| Compound | Symmetry | System | Method | Remark | Result |
|---|---|---|---|---|---|
| a-InGaZnO4 (cooling rate 270 K/ps) | - | Ga atom (bonded to 5 O; 3.55 Å from the defect) at an O vacancy holding two H (charge +2; as one H on metal and a hydroxyl; the missing O was bonded to 2 In and 1 Ga; nearest metals Ga at 1.8 Å, In at 2.4 Å, Zn at 2.9 Å, In at 3.0 Å and In at 3.7 Å) | r²SCAN | not checked against measurements; a learned potential made the glass; without the cell's charged background, about 0.2 eV higher per unit of positive charge; with the core hole its sign may differ | Ga 1s XPS binding energy shift (initial-state approximation) referenced to the mean of all Ga sites in the defect-free film 0.37 eV; initial-state gallium 1s core-electron binding energy minus that of the same atom without the defect 0.23 eV |
| LaPd2Ga | Pnma, orthorhombic | r2SCAN structure, axes c < b < a | LAK | - | Fermi velocity averaged over the Fermi surface 3.77 ×10⁵ m/s |